Calculated properties

- K8Sn3SiO12 (space group Pm): PBEsol density 3.711 g cm⁻³, average nearest-neighbor distance ⟨d<sub>NN</sub>⟩ 2.150 Å, lattice constant a 5.582 Å, b 10.20 Å, unit cell dimension c 6.988 Å, conventional-cell β 90.25 deg
- Cs2HgO2 (space group I4/mmm), neutral O vacancy, under -2% of biaxial strain in the (001) plane, 25-atom cell, from the pure elements: PBE E<sub>form</sub> 2.1 eV
- NaLiY<sub>2</sub>S<sub>4</sub> (space group C2/m, monoclinic): PBEsol Voigt–Reuss–Hill shear modulus 32.38 GPa, E<sub>Hill</sub> 79.97 GPa, Poisson's ratio (Hill) 0.235
- Ba<sub>2</sub>TiPbO<sub>6</sub> (space group P4mm, tetragonal), neutral barium monovacancy, 30-atom cell, from the pure elements: r²SCAN (remark: doubtful) E<sub>form</sub> 9.8 eV
- InAlAsSb (space group R3m, rhombohedral), neutral indium-on-antimony antisite, 28-atom cell, from the pure elements: PET-MAD-S 1.6 (machine-learned potential) E<sub>form</sub> 1.4 eV
- ordered W<sub>0.5</sub>Mo<sub>0.5</sub>Se<sub>2</sub> (space group Pmmn, orthorhombic), atomically thin sheet, 2 layers: PBE+D3(BJ) conduction band minimum below the vacuum level 3.9 eV
- Cs2AgGaCl6 (space group P-3m1), (11-20) surface, 14.8 Å film: PBE valence band maximum below the vacuum level 5.6 eV
- RhCo (space group Pmmn, orthorhombic): SevenNet-0 (machine-learned potential) Voigt–Reuss–Hill shear modulus 49.82 GPa, E<sub>Hill</sub> 136.7 GPa, Poisson's ratio (Hill) 0.372, speed of sound (longitudinal, polycrystalline) 4.802 km s⁻¹, transverse sound velocity v<sub>t</sub> of the polycrystalline aggregate 2.169 km s⁻¹, Debye temperature Θ<sub>D</sub> from the average sound velocity 312.2 K
- HfRu, (110) slab, about 9 Å thick, with Al for the outermost Hf: PBE average nearest-neighbor distance ⟨d<sub>NN</sub>⟩ 2.638 Å, z<sub>max</sub> − z<sub>min</sub> of the atomic positions 6.550 Å, first-neighbor distance from a substitutional site to the film's host atoms 2.642 Å
- KCu<sub>4</sub>S<sub>3</sub> (space group P4/mmm, tetragonal), neutral potassium monovacancy, 32-atom cell, from the pure elements: PBEsol E<sub>form</sub> 2.4 eV
- InAl<sub>2</sub>P<sub>3</sub> (space group I-4m2, tetragonal), (100) slab, 7.9 Å film: rVV10 conduction band minimum below the vacuum level 4.3 eV
- VNbC<sub>2</sub> (space group P-6m2, hexagonal), neutral niobium monovacancy, 36-atom cell: PBEsol average displacement of first-nearest-neighbor atoms away from the defect site 0.129 Å, largest displacement of a host atom 0.259 Å
- KO<sub>4</sub>I (space group I4<sub>1</sub>/a, tetragonal), (001) slab, 13.0 Å film: PBE valence band maximum below the vacuum level 7.8 eV
- ordered Ga<sub>0.5</sub>Al<sub>0.5</sub>Sb (space group P3m1, trigonal), (11-20) slab, 8.8 Å film: BLYP+D3 surface energy γ 0.6 J/m2
- InB<sub>5</sub>N<sub>6</sub> (space group Cm, monoclinic), carbon replacing nitrogen (site 4 of 4), 5.56% C: HSE06@PBE calculated energy gap between occupied and unoccupied states 1.423 eV, total magnetization of the cell 1 Bohr magnetons, highest spin magnetic moment among all atomic sites 0.197 Bohr magnetons
- In3GaSe4 (space group P3m1), neutral Ga-on-Se antisite (site 2 of 4), 32-atom cell, from the pure elements: MACE-MPA-0+D3(BJ) (machine-learned potential) E<sub>form</sub> 2.5 eV
- titanium dioxide (space group P6<sub>2</sub>22, hexagonal), (10-11) slab, 7.8 Å film: PBE valence band maximum below the vacuum level 7.9 eV; vs lab value: TiO2 (phase not stated): ionisation energy 7.3 eV
- Mo4FeCoB4 (space group P4/m): PBE electronic DOS in a window of about ±0.4 eV centered on the Fermi energy 0.633 states/eV per atom, spin polarization around the Fermi energy -10.31 %, highest spin magnetic moment among all atomic sites 1.818 Bohr magnetons
- wurtzite gallium phosphide (space group P6<sub>3</sub>mc, hexagonal), (11-20) slab, 3.9 Å film: HSE06@PBE conduction band minimum below the vacuum level 3.5 eV; vs lab value: GaP (F-43m): electron affinity 4 eV (300 K)
- Ga<sub>2</sub>AlP<sub>2</sub>As (space group Imm2, orthorhombic): PET-OMat-S (machine-learned potential) atomic volume 22 A^3/atom
- titanium aluminide (space group P-6m2, hexagonal), tungsten replacing titanium, 1 in 18: PBEsol lattice constant a 2.845 Å, unit cell dimension c 4.605 Å, average nearest-neighbor distance at the 12-coordinate dopant site 2.804 Å, ΔV<sub>atom</sub>/V<sub>atom</sub> -0.394 %
- ScInN2 (space group P3m1), neutral In vacancy, under -2% of biaxial strain in the (0001) plane, 36-atom cell, from the pure elements: MACE-MPA-0 (machine-learned potential) E<sub>form</sub> 3.3 eV
- ScBN<sub>2</sub> (space group C2/m, monoclinic): PBE lattice constant a 11.20 Å, b 2.703 Å, unit cell dimension c 5.506 Å, density 3.702 g cm⁻³, average nearest-neighbor distance ⟨d<sub>NN</sub>⟩ 1.653 Å, conventional-cell β 115.6 deg
- rock-salt AgCl (space group Fm-3m), (001) surface, 13.6 Å film: PW91 calculated smallest direct gap 2.323 eV; vs lab value: bulk AgCl (Fm-3m): smallest direct gap 5.15 eV
- GeSi<sub>2</sub>C<sub>2</sub>Sn (space group I-4m2, tetragonal), (100) slab, 5.3 Å film: PBE average nearest-neighbor distance ⟨d<sub>NN</sub>⟩ 2.033 Å, distance between the top and bottom atomic planes of the slab 4.637 Å, minimum atomic pair distance r<sub>min</sub> 1.840 Å
- Ga<sub>3</sub>As<sub>2</sub>Sb (space group I-4m2, tetragonal): PBE lattice constant a 4.181 Å, unit cell dimension c 17.84 Å
- GeAsSe, neutral germanium monovacancy (site 2 of 2) in a sheet, 24-atom cell: rSCAN conduction band minimum below the vacuum level 4.5 eV
- SnSSe (space group Cm, monoclinic), antimony replacing selenium (site 4 of 4), 1 in 8: PBEsol+D3 calculated energy gap between occupied and unoccupied states 0.000 eV
- silver: revTPSS electronic DOS in a window of about ±0.4 eV centered on the Fermi energy 0.275 states/eV per atom, Drude ħω_p (rms average over x, y and z) 9.227 eV, direction-averaged resistivity scaling figure of merit (ρ<sub>0λ</sub>) 8.342 10⁻¹⁶ Ω m²; vs lab value: plasma energy 9 eV
- gamma-TiCu, (001) slab, 11.7 Å film: LDA (remark: doubtful: it includes the strain energy of another functional's geometry) surface energy γ 3.1 J/m2
- TaWS4 (space group P-6m2), Nb substituting for Ta, 1 in 4: LDA electronic DOS in a window of about ±0.4 eV centered on the Fermi energy 0.355 states/eV per atom
- ordered Sn<sub>0.5</sub>Si<sub>0.5</sub>C (space group P3m1, trigonal), lead replacing tin (site 2 of 3), 1 in 9: RPBE (remark: doubtful: it includes the strain energy of another functional's geometry) energy of substitution 1.8 eV